Calculated properties

Formula, System, Functional, Remark, Bader charge of Al (ground state) [e], "Bader charge of Al (with the core hole, counting its charge) [e]"
clean RuAl(110) surface, "surface Al atom (bonded to 6 Ru and 3 Al, and to S of the adsorbate; 0.2 Å below the adsorbate-free surface's top heavy atom) beside intact adsorbed thiophene, adsorbed at a surface density of 1.00 × 10¹⁴ per cm²", r²SCAN on r²SCAN+rVV10 geometries, "at best metastable, as a reacted form is lower", 2.06, 0.82